Computed values

crystal & space group & functional & cell volume per atom [Å3/atom] \\
\hline
Ta$_{2}$PtC (tantalum platinum carbide) & R$\bar{3}$m, no. 166 & DFT-r2SCAN & 14.2 \\